Simulation summary

diffusion of the pair of substitutional Sb and a vacancy on Si sites along the coincidence interface of tetragonal WSi2(110) with Ti-terminated TiN(111), matched at 4:9 surface cells, rotated by 0.2°, TiN strained by 1.2% and 0.4%
functional: PBEsol
remark: the same calculation in r2SCAN missed its lab check; an idealized interface
defect segregation energy, E_seg, from the WSi2 bulk to the boundary (negative for attraction): -1.08 eV

diffusion of the pair of substitutional C and a vacancy on Si sites along the (112)[1-10] symmetric tilt grain boundary in C11b WSi2
functional: r2SCAN
remark: not checked against measurements
defect segregation energy, E_seg, from the WSi2 bulk to the boundary (negative for attraction): -3.46 eV